Calculated properties

r2SCAN predicts that P substituting for O in LaLuCu2O2Se2 in P4mm (1 in 8) has a substitutional energy of 7.9 eV.

PBEsol gives substitutional As on the O site (next to 1 Co) in Sr4TiCoO8 in Cmmm, no. 65 (1 in every 16 substituted) (remark: doubtful) a substitutional energy of 4.9 eV.

PBEsol predicts that substitutional Te on the I site (2-fold site) in Cd3SbClI2 in Pm, no. 6 (1 in every 8 substituted) (remark: doubtful) has a substitutional energy of 1.5 eV.

optPBE-vdW predicts that substitutional N on the C site (site 2 of 2) in beta-Nb2C (1 in every 9 substituted) has a substitutional energy of -1.4 eV.

PBEsol gives substitutional Ta on the Sn site in MnCo2Sn in Fm-3m, no. 225 (1 in every 8 substituted) a substitutional energy of -0.4 eV.

r2SCAN gives substitutional Si on the Al site in Cu2Sb-type MnAlGe (1 in every 8 substituted) a substitutional energy of 0.8 eV.

rVV10 predicts that substitutional Sb on the Ge site in CaGe2P2 in R-3m, no. 166 (1 in every 14 substituted) has a substitutional energy of 0.9 eV.

N12 predicts that substitutional Fe on the Sb site (site 2 of 3) in hexagonal Sb2Te in P-3m1, no. 164 (1 in every 24 substituted) (remark: doubtful: it includes the strain energy of another functional's geometry) has a substitutional energy of 1.1 eV.